Ba2CoSi [R3m] by r2SCAN -> lowest zone-center optical phonon frequency (negative if imaginary) 48.89 cm-1
spinel MgTi2O4, under uniaxial strain of +2% in the [001] direction, other dimensions fixed by r2SCAN -> lowest zone-center optical phonon frequency (negative if imaginary) 182.4 cm-1
yttrium niobate [I4_1/amd] by PBEsol -> lowest zone-center optical phonon frequency (negative if imaginary) 82.95 cm-1, direction-averaged optical dielectric constant 4.085, orientationally averaged refractive index in the long-wavelength limit 2.021, birefringence (n_e − n_o) 0.163
HfZrO [P3m1] by PBEsol -> lowest zone-center optical phonon frequency (negative if imaginary) 101.0 cm-1
InGaPSb [P3m1] by WC -> lowest zone-center optical phonon frequency (negative if imaginary) 42.56 cm-1
Sc2LaNi [P4mm] by PBEsol -> lowest zone-center optical phonon frequency (negative if imaginary) 66.51 cm-1
Sn2HfGeN4 [Cm], [010] axis strained uniaxially by +2% by PBEsol -> lowest zone-center optical phonon frequency (negative if imaginary) 76.28 cm-1, direction-averaged optical dielectric constant 9.727, orientationally averaged refractive index in the long-wavelength limit 3.119
Zr3WSi2 [Fmm2] by HSE06 -> lowest zone-center optical phonon frequency (negative if imaginary) 115.2 cm-1
Ti3Ir2NiAl3 [P-62m], +1.5% biaxial strain in the (0001) plane by HSE06 -> lowest zone-center optical phonon frequency (negative if imaginary) 101.3 cm-1
full-Heusler Co2FeSn by HSE06 -> lowest zone-center optical phonon frequency (negative if imaginary) 152.6 cm-1
zircon-type hafnium silicate, -1% (110) biaxial strain by HSE06 -> lowest zone-center optical phonon frequency (negative if imaginary) 143.9 cm-1
ScAl4Sb5 [I-4] by HSE06 -> lowest zone-center optical phonon frequency (negative if imaginary) 67.22 cm-1